DFT results

[r²SCAN] Pd2CuSn (space group P4/mmm): average net Bader charge per Pd atom = -0.43 e, average net Bader charge per Cu atom = 0.15 e, average net Bader charge per Sn atom = 0.70 e
[r²SCAN+rVV10] monoclinic Ba₂LaTe₃ (space group C2/m): average net Bader charge per Ba atom = 1.32 e, average net Bader charge per La atom = 1.65 e, average net Bader charge per Te atom = -1.43 e
[r²SCAN] Ti6O (space group P-31c): average net Bader charge per Ti atom = 0.25 e, average net Bader charge per O atom = -1.50 e
[r²SCAN+rVV10] monoclinic ordered MnTe₁.₅Se₀.₅ (space group Pm): average net Bader charge per Mn atom = 0.93 e, average net Bader charge per Te atom = -0.38 e, average net Bader charge per Se atom = -0.72 e
[r²SCAN+rVV10] rhombohedral Ga₂I₆Zr (space group R3̄): average net Bader charge per Ga atom = 0.58 e, average net Bader charge per Zr atom = 1.97 e, average net Bader charge per I atom = -0.52 e
[r²SCAN] MgAu8 (space group I4/mmm): average net Bader charge per Mg atom = 1.66 e, average net Bader charge per Au atom = -0.21 e
[r²SCAN+rVV10] rhombohedral perovskite Br₃CsGe: average net Bader charge per Cs atom = 0.87 e, average net Bader charge per Ge atom = 0.97 e, average net Bader charge per Br atom = -0.62 e
[r²SCAN] Ba3CaGa4 (space group C2/m): average net Bader charge per Ba atom = 1.16 e, average net Bader charge per Ca atom = 1.19 e, average net Bader charge per Ga atom = -1.17 e
[r²SCAN] orthorhombic Fe₄Si₄Ti₃ (space group Immm): average net Bader charge per Ti atom = 1.40 e, average net Bader charge per Fe atom = -0.26 e, average net Bader charge per Si atom = -0.79 e
[r²SCAN+rVV10] orthorhombic Ca₆SbSe₄ (space group Cmcm): average net Bader charge per Ca atom = 1.42 e, average net Bader charge per Sb atom = -2.10 e, average net Bader charge per Se atom = -1.53 e
[r²SCAN] orthorhombic NbNi₄ (space group Imma): average net Bader charge per Nb atom = 1.31 e, average net Bader charge per Ni atom = -0.33 e
[r²SCAN+rVV10] MgBi (space group C2/m): average net Bader charge per Mg atom = 1.51 e, average net Bader charge per Bi atom = -1.51 e
[r²SCAN] monoclinic Cu₆Ga₂Zn (space group C2/m): average net Bader charge per Cu atom = -0.09 e, average net Bader charge per Zn atom = 0.17 e, average net Bader charge per Ga atom = 0.18 e
[r²SCAN] tetragonal CuMg₄ (space group I4/m): average net Bader charge per Mg atom = 0.87 e, average net Bader charge per Cu atom = -3.47 e
[r²SCAN] tetragonal AgF₆PdTl₂ (space group I4/m): average net Bader charge per Tl atom = 0.90 e, average net Bader charge per Ag atom = 1.00 e, average net Bader charge per Pd atom = 1.45 e, average net Bader charge per F atom = -0.71 e
[r²SCAN] CeHf7O16 (space group P-1): average net Bader charge per Ce atom = 2.41 e, average net Bader charge per Hf atom = 2.73 e, average net Bader charge per O atom = -1.34 e
[r²SCAN+rVV10] Ba3NbAs3O (space group Pnma): average net Bader charge per Ba atom = 1.40 e, average net Bader charge per Nb atom = 1.64 e, average net Bader charge per As atom = -1.52 e, average net Bader charge per O atom = -1.28 e
[r²SCAN+rVV10] chalcopyrite As₂MgSn: average net Bader charge per Mg atom = 1.59 e, average net Bader charge per Sn atom = 0.85 e, average net Bader charge per As atom = -1.22 e
[r²SCAN+U] orthorhombic FMo₂O₃ (space group Cmcm): average net Bader charge per Mo atom = 2.20 e, average net Bader charge per O atom = -1.21 e, average net Bader charge per F atom = -0.77 e
[r²SCAN] tetragonal GaMoO₆Sc (space group P4₂nm): average net Bader charge per Sc atom = 2.14 e, average net Bader charge per Ga atom = 2.05 e, average net Bader charge per Mo atom = 2.92 e, average net Bader charge per O atom = -1.19 e
[r²SCAN] cubic GeSbV₆ (space group Pm3̄): average net Bader charge per V atom = 0.46 e, average net Bader charge per Ge atom = -1.31 e, average net Bader charge per Sb atom = -1.42 e
[r²SCAN] tetragonal AuGa₄Sc₅ (space group P4/mmm): average net Bader charge per Sc atom = 1.44 e, average net Bader charge per Au atom = -1.72 e, average net Bader charge per Ga atom = -1.37 e
[r²SCAN+rVV10] Li4Ba3Sb4 (space group Immm): average net Bader charge per Li atom = 0.86 e, average net Bader charge per Ba atom = 1.25 e, average net Bader charge per Sb atom = -1.80 e
[r²SCAN] tetragonal CuGa₄Pt₃Y₂ (space group P4̄m2): average net Bader charge per Y atom = 1.84 e, average net Bader charge per Pt atom = -1.59 e, average net Bader charge per Cu atom = -0.18 e, average net Bader charge per Ga atom = 0.32 e
[r²SCAN+rVV10] BaRh4Bi12 (space group Im-3): average net Bader charge per Ba atom = 1.23 e, average net Bader charge per Rh atom = -0.59 e, average net Bader charge per Bi atom = 0.09 e
[r²SCAN+U] monoclinic Mn₅O₁₆Ti₃ (space group Cm): average net Bader charge per Mn atom = 2.01 e, average net Bader charge per Ti atom = 2.36 e, average net Bader charge per O atom = -1.07 e
[r²SCAN] tetragonal GeMn₂MoN (space group P4/mbm): average net Bader charge per Mo atom = 0.78 e, average net Bader charge per Mn atom = 0.76 e, average net Bader charge per Ge atom = -0.69 e, average net Bader charge per N atom = -1.61 e
[r²SCAN] tetragonal O₁₀Sn₃Sr₄ (space group I4/mmm): average net Bader charge per Sr atom = 1.62 e, average net Bader charge per Sn atom = 2.61 e, average net Bader charge per O atom = -1.43 e
[r²SCAN+rVV10] triclinic CdC₂O₄·3H₂O (space group P1̄): average net Bader charge per Cd atom = 1.44 e, average net Bader charge per H atom = 0.63 e, average net Bader charge per C atom = 1.76 e, average net Bader charge per O atom = -1.25 e
[r²SCAN+rVV10] RbHg2InS4 (space group I222): average net Bader charge per Rb atom = 0.83 e, average net Bader charge per Hg atom = 0.52 e, average net Bader charge per In atom = 1.33 e, average net Bader charge per S atom = -0.80 e
[r²SCAN] Mg5HfPd4 (space group P4/mmm): average net Bader charge per Mg atom = 1.55 e, average net Bader charge per Hf atom = -1.04 e, average net Bader charge per Pd atom = -1.68 e
[r²SCAN] trigonal H₁₂Ir₂Sr₃ (space group P3̄m1): average net Bader charge per Sr atom = 1.57 e, average net Bader charge per Ir atom = -0.02 e, average net Bader charge per H atom = -0.39 e